LaYV2O8 (I-4, no. 82), -3% biaxial strain in the (100) plane, other dimensions held
functional: HISS
calculated smallest valence-to-conduction band gap at the same k-point: 5.236 eV

wurtzite-derived Mg2PN3, +2% biaxial strain in the (100) plane
functional: DD-RSH-CAM
calculated smallest valence-to-conduction band gap at the same k-point: 6.735 eV

ZnPb3S3Se (R3m, no. 160), on the lattice of SnPb3S3Se
functional: hybrid DFT (HSE06)
remark: doubtful: a control may not isolate what it is meant to, or may not be quite as described
calculated smallest valence-to-conduction band gap at the same k-point: 1.204 eV

Ca2SSe (R3m)
functional: hybrid DFT (HSE06)
calculated smallest valence-to-conduction band gap at the same k-point: 3.883 eV

InAl3As2Sb2 (R3m), on the lattice of InAl3P2Sb2
functional: HSE12s
calculated smallest valence-to-conduction band gap at the same k-point: 1.351 eV

Ba4CaTe5 (R-3m, no. 166)
functional: sX-LDA
calculated smallest valence-to-conduction band gap at the same k-point: 2.389 eV

Ga3BP4 (Pmm2, no. 25)
functional: GW (G0W0 from PBE)
calculated smallest valence-to-conduction band gap at the same k-point: 1.567 eV

Cd4S3Se (R3m)
functional: MN15
calculated smallest valence-to-conduction band gap at the same k-point: 2.862 eV

Ba2CaTe3 (P-3m1, no. 164)
functional: DFT (r2SCAN)
calculated smallest valence-to-conduction band gap at the same k-point: 2.466 eV

FrRbAg2Te2 (P-3m1), +1.12% shear strain between [11-20] and [1-100]
functional: r2SCAN+SOC
calculated smallest valence-to-conduction band gap at the same k-point: 0.674 eV

AlBN2 (Pm, no. 6)
functional: HLE16
calculated smallest valence-to-conduction band gap at the same k-point: 3.834 eV

Sr3Sc2O6 (I4/mmm, no. 139), -1.2% biaxial strain in the (001) plane
functional: DFT (LDA)
calculated smallest valence-to-conduction band gap at the same k-point: 2.416 eV

Ca5B3O9F (Cm), at 8 GPa
functional: hybrid DFT (HSE06)
calculated smallest valence-to-conduction band gap at the same k-point: 6.476 eV

BaSrSbF (P4/nmm, no. 129), on the lattice of BaSrBiF
functional: r2SCANh
calculated smallest valence-to-conduction band gap at the same k-point: 1.754 eV

CsNa4CuO2Se (P4/mmm, no. 123)
functional: hybrid DFT (HSE06)
calculated smallest valence-to-conduction band gap at the same k-point: 2.177 eV

Sc2Se3 (scandium(III) selenide) (Immm, no. 71)
functional: revM06
calculated smallest valence-to-conduction band gap at the same k-point: 3.837 eV
experimental value: Sc2Se3 (Fddd): band gap 2.13 eV